Computed values

r2SCAN+rVV10 predicts that a substitutional nickel impurity at the iron site (NiFe) in Fe₂CaBa₃O₉ (P-3m1) (on 1 of 6 sublattice sites) has a net spin moment of the cell of 4 μB and a largest spin moment on one atom of 2.394 μB.
hybrid DFT (HSE06) predicts that NiRh₄ (I4/mmm) (remark: doubtful: it includes the strain energy of another functional's geometry) has a formation energy of 0.06 eV/atom.